Computed values

Q: What does rev-vdW-DF2 give for the reaction CHCCHCHCCH* → CHCCHCHCC* + H* on Rh(100) (remark: not checked against measurements)?
A: The ΔE_r (each adsorbed species calculated separately) is 0.07 eV.

Q: What does HISS give for a regular Si-O bond near the interface of amorphous Al2O3 on amorphous SiO2 (0.4 Å into the amorphous Al2O3 from interface 1, total charge 0, reaction: Si-O + HF → Si-F + H-O) (remark: one path at one site in one model; an end point may not be fully relaxed; the path dips below its start; not checked against measurements)?
A: The initial-state energy on the reaction path, measured from the bare neutral site and isolated HF is -0.22 eV.

Task: estimate the r2SCAN ΔSCF on r2SCAN+rVV10 geometries result for a Y atom (bonded to 15 C, and to O of the surface) of intact adsorbed Y(EtCp)3 on silanol-terminated SiO2 (α-cristobalite, (101) face) with 4.9 single ≡Si–OH sites per nm² (coverage 0.61 × 10¹⁴ cm⁻²) (remark: not checked against measurements; less sure for a transition metal in a compound).
Answer: core-level Y 3d5/2 binding-energy shift (relative to Y bonded to 15 C in gaseous Y(EtCp)3) -0.25 eV, initial-state part of the Y 3d5/2 shift (relative to Y bonded to 15 C in gaseous Y(EtCp)3) 0.30 eV and final-state (screening) part of the Y 3d5/2 shift (relative to Y bonded to 15 C in gaseous Y(EtCp)3) -0.55 eV

Task: estimate the optB88-vdW on rev-vdW-DF2 geometries result for an ordered monolayer of the thiol C8H18S (R-SH → RS* + ½ H2, R = octyl) on uncoated W2N(001) in the tetragonal β-Mo2N structure type (remark: this kind of calculation missed its lab check).
Answer: optimal packing density in terms of energy per molecule, comparing 3.64 and 5.46 5.46 molecules/nm²

Task: estimate the ωB97M-V/SMD//B3LYP-D4 result for the GeHF2-SiH3 + H2O2 reaction in water (Ge–Si bond oxidation, cluster model of SiGe) (extra explicit H2O: 3, etchant: 1 mol/L, reaction type: multistep oxidation) (remark: this method missed its lab check; ωB97M-V's barriers for Ge and SiGe are far above those from measured etch rates).
Answer: gas-phase electronic energy component of the Gibbs free energy of activation at 25 °C 11.7 kJ mol⁻¹, continuum solvation contribution to ΔG‡ at 25 °C 16.4 kJ mol⁻¹, ZPE part of the Gibbs barrier (25 °C) -1.3 kJ mol⁻¹, thermal enthalpy contribution to the Gibbs free energy of activation at 25 °C -0.4 kJ mol⁻¹ and entropy correction (-TΔS) to the Gibbs activation energy at 25 °C 50.5 kJ mol⁻¹

Task: estimate the r2SCAN result for an extra Be atom in amorphous Ni50Zr50 (relaxed from the largest voids, mean over sites) (remark: not checked against measurements; a learned potential made the glass; other atoms move most in some hops).
Answer: E_sol(TS) of the lowest-barrier hop, ref. bulk Be 0.53 eV

Q: What does r2SCAN ΔSCF on r2SCAN+rVV10 geometries give for a C atom (bonded to O and Mo, and to Ti of the surface) of intact adsorbed Mo(CO)6 on bare C54-phase TiSi2(001) (coverage 0.64 × 10¹⁴ cm⁻²) (remark: not checked against measurements; the thin slab distorts; the surface is metastable, as it has a lower form; at best metastable, as a reacted form is lower)?
A: The C 1s core-level shift (work function of the adsorbate-free surface added) with respect to C bound to O and Mo in gaseous molybdenum hexacarbonyl is -4.08 eV, the initial-state part of the C 1s shift (relative to C bonded to O and Mo in gaseous hexacarbonylmolybdenum, after adding the adsorbate-free surface's work function) is -0.89 eV and the final-state (screening) part of the C 1s shift (relative to C bonded to O and Mo in gaseous hexacarbonylmolybdenum, after adding the adsorbate-free surface's work function) is -3.19 eV.

Q: What does HSE06 ΔSCF on r2SCAN geometries give for an O atom (of a hydroxyl; neighbours In at 2.23 Å (which has 5 O), In at 2.25 Å (5 O), In at 2.29 Å (6 O); H at 0.993 Å; 0.99 Å from the defect) at interstitial H (charge +1; as a hydroxyl; nearest metals Zn at 2.3 Å, In at 2.6 Å, In at 2.7 Å, In at 2.8 Å and In at 3.0 Å) in amorphous In-Zn oxide (In:Zn = 2:1) (remark: a learned potential made the glass; without the cell's charged background, about 0.2 eV higher per unit of positive charge)?
A: The oxygen 1s core-level binding energy minus its mean value in the film without defects is 1.35 eV.

Task: estimate the r2SCAN result for a complex of a Si-on-N antisite defect and Al replacing Si (SiN–AlSi) in beta-Si3N4 (N site surrounded by 3 Si atoms averaging 1.73 Å away, m_tot(q = +2) = 0 μB, m_tot(q = +1) = 1 μB) (remark: it has rearranged away from the named sites; one charge is never the lowest (negative U); such energies were too low in their lab check).
Answer: vertical photoluminescence energy for electron capture at charge +2 2.30 eV and vertical absorption energy for exciting a valence band electron to the defect at charge +2 2.69 eV

Q: What does r2SCAN on r2SCAN+rVV10 geometries give for a surface Ge atom (bonded to 3 Ge, and to Sn of the adsorbate; 0.8 Å below the adsorbate-free surface's top heavy atom) beside the adsorbed product of the step Sn(NMe2)4 → Sn(NMe2)3* + NMe2* on clean Ge(100)-p(2×2) with buckled dimers (coverage 0.78 × 10¹⁴ cm⁻²) (remark: the product may have lower forms)?
A: The ground-state q_Bader(Ge) is -0.08 e and the final-state Bader charge of Ge, including the core-hole charge is -0.38 e.

Task: estimate the r2SCAN result for the F-O pair (both atoms off-center substitutionals on Ir sites) in Ir (Fm-3m) (108 sites, F–O distance 2.28 Å, site-to-site distance 2.72 Å, zero shared host neighbours, F 2-fold and O 3-fold coordinated by Ir).
Answer: relaxation volume difference ΔΩ_rel (pair minus sum of isolated defects) 1.2 Å^3, max. displacement of a matrix atom 0.14 Å, F Bader charge -0.60 e, minimum F-Ir distance 2.05 Å, off-centre shift of fluorine relative to its lattice site 1.19 Å and O Bader charge -0.78 e

Task: estimate the DD-PBE0 result for hydrogen interstitial (H_i) in a-InGaZnO4 quenched at a rate of 3 K/ps (168-atom supercell, sample 1, E_F at the CBM, referenced to ½H2) (remark: a learned potential made the glass; the activation energy is too high, to judge by measurements; corrected for the glass's own relaxation).
Answer: E_form,min + E_mig (long-range), charge +1 0.72 eV

Task: estimate the B3LYP-D4/C-PCM result for TS4 for the aqueous cleavage of the Si-N bond in the SiF3-NHSiF3 cluster model of silicon nitride by H3PO4 (3 further explicit waters, etchant at 1 mol/L, associative path; at this point: Si-N breaks and H transfer).
Answer: length of the Si–N bond to the leaving group 3.286 Å and unsigned wavenumber of the imaginary mode 39 cm-1

Task: estimate the r2SCAN result for a complex of Ta replacing Hf and N replacing O (TaHf–NO) in ordered Hf0.5Zr0.5O2 (Pc) (polar orthorhombic phase, alternating Hf/Zr (001) layers, charge state -2, O site coordinated by 2 Hf (2.13–2.25 Å) and 2 Zr (2.13–2.26 Å)) (remark: such values missed their lab check).
Answer: oxygen 1s initial-state core-level shift (CLS) in binding energy with respect to the pristine crystal, for the one atom with the lower value among 2 inequivalent types 2.2 Å from the center of the defect -0.21 eV, initial-state O 1s core-level binding energy shift relative to the pristine crystal for an atom 2.2 Å from the defect center (higher value of 2 inequivalent site types at that distance) 0.00 eV, initial-state chemical shift of the oxygen 1s binding energy, referenced to the perfect host, for the atom with the 3rd highest value among 3 distinct kinds located 2.7 Å from the centre of the defect -0.67 eV, initial-state O 1s core-level shift (ΔBE) from pristine bulk for one atom in the shell 2.7 Å from the defect center, ranked 2nd of the shell's 3 site classes by decreasing value -0.40 eV, initial-state O 1s ΔBE referenced to the defect-free host (1 atom, distance to defect center 2.7 Å, algebraic maximum over 3 nonequivalent sites at that distance) -0.18 eV and O 1s E_B(defective) − E_B(pristine) in the initial-state picture for an atom 3.0 Å from the defect centre 0.08 eV

Task: estimate the r2SCAN-D4/SMD//B3LYP-D4 result for the reaction SiF3-OHf(OH)3 + OH⁻ (aqueous Si–O cleavage, Hf silicate cluster model) (with 3 extra explicit water molecules and 1 M etchant, via an associative route) (remark: this method missed its lab check; the metal has fewer neighbors than in many solids, so may react far more easily than its film; the metal may hold too few waters; forms with a further bridge, which can be much lower, were left out).
Answer: Gibbs free energy barrier at 25 °C (largest rise from the reactants or any preceding minimum) 42.7 kJ mol⁻¹ and common logarithm of the transition-state theory (TST) rate per bond per second in 1 molar etchant at 25 °C 5.3

Q: What does r2SCAN with HSE06 band edges give for the Cl interstitial (Cl(i)) in luzonite Ga0.75Al0.25As (alloy with ordered site occupancies) (remark: a lower state may be missing)?
A: The transition level (+1/-1) above E_v is 0.97 eV and the transition level (+1/-1) below E_c is 0.70 eV.

Q: What does r2SCAN-D4//ωB97X-D3(BJ) give for the gas-phase protolysis Ru(C2H5)Cp(CO)2 + CH3SH → Ru(C2H5)(CH3S)(CO)2 + CpH (remark: the same calculation in ωB97M-V missed its lab check on transition metals' reaction enthalpies)?
A: The reaction enthalpy ΔH_r (298 K) is 115.2 kJ mol⁻¹.

Task: estimate the r2SCAN result for an extra Au atom in OSG (SiCOH) in which one quarter of the bridges are CH2 (in the -1 charge state, mean over the most stable site of each cell) (remark: the glass is a bond-switching model).
Answer: q_Bader(Au) -0.10 e and total spin moment M_tot 0.0 Bohr magnetons

Q: What does rev-vdW-DF2//r2SCAN+rVV10 give for the reaction Al* + 3 F* + 2 NMe3(g) → Al vacancy + AlF3(NMe3)2(g) at a top Al atom (originally bonded to 6 F) on α-AlF3(01-12) at its sixfold site (1.92 nm² cell) (remark: not checked against measurements)?
A: The overall reaction energy, normalized per atom removed is 2.01 eV.

Q: What does harmonic transition-state theory on RPBE//rev-vdW-DF2 give for the reaction CHNH2* → CNH2* + H* on Al/Cu-terminated θ-CuAl2(101)?
A: The decadic logarithm of the forward rate coefficient in s⁻¹ at 200 °C is 3.7, the decadic logarithm of the forward rate coefficient in s⁻¹ at 300 °C is 5.5, the decadic logarithm of the forward rate coefficient in s⁻¹ at 400 °C is 6.8 and the log10 of the site-normalized backward rate constant in s⁻¹ at unit coverages, 300 °C is 10.4.

Task: estimate the RPBE result for interstitial C next to a vacancy of Ni in Al3Ni (Pnma) (remark: not checked against measurements; a host atom left its site as it relaxed).
Answer: formation energy relative to the most stable C site in the extreme Al-rich limit, where a native defect has zero formation energy 0.00 eV, formation energy relative to the most stable C site in the extreme Ni-rich limit, where a native defect has zero formation energy 1.27 eV and formation energy relative to the most stable C site, at the midpoint of the chemical potential range 0.42 eV

Q: What does r2SCAN give for the beryllium selenide BeSe (F-43m) (under uniaxial tension along [111], all other stress components relaxed)?
A: The lateral strain in the [1-10] direction at 1% elongation is -0.2 %, the lateral strain in the [1-10] direction at 2.5% elongation is -0.4 %, the lateral strain in the [1-10] direction at 5% elongation is -0.7 %, the lateral strain in the [1-10] direction at 7.5% elongation is -1.0 %, the lateral strain in the [1-10] direction at 10% elongation is -1.2 % and the lateral strain in the [1-10] direction at 12.5% elongation is -1.3 %.

Q: What does r2SCAN give for a Ga atom (bonded to 4 O; 3.16 Å from the defect) at interstitial H (charge -1; as H on metal; nearest metals Ga at 1.7 Å, Zn at 1.9 Å, Ga at 2.5 Å, Ga at 2.6 Å and Ga at 3.2 Å) in amorphous In-Ga-Zn oxide (In:Ga:Zn = 1:4:1) (remark: not checked against measurements; a learned potential made the glass; usually not the lowest form at this charge; without the cell's charged background, about 0.2 eV higher per unit of positive charge; with the core hole its sign may differ)?
A: The initial-state ΔBE(Ga 1s) vs. the Ga mean in the defect-free film is -0.07 eV and the initial-state ΔBE(Ga 1s) vs. the same atom without the defect is -0.18 eV.

Task: estimate the ωB97M-V/SMD//B3LYP-D4 result for H2O2 + Si(OH)3(SiH2PH2) → H2O + Si(OH)3(OSiH2PH2) (in water) (1 M undissociated species in pure water, implicit solvent only) (remark: checked against only a few measurements).
Answer: Gibbs free energy change for the reaction at 25 °C -550.4 kJ mol⁻¹ and ΔE_elec of reaction -567.1 kJ mol⁻¹